DFT results

crystal  symmetry  case  functional  electronic density of states near the Fermi level (within about 0.4 eV) [states/eV per atom]
WMo₃P₆As₂  Cm  P-site Se (Se_P) (site 2 of 6), 1-in-18 replacement  DFT (r2SCAN)  0.175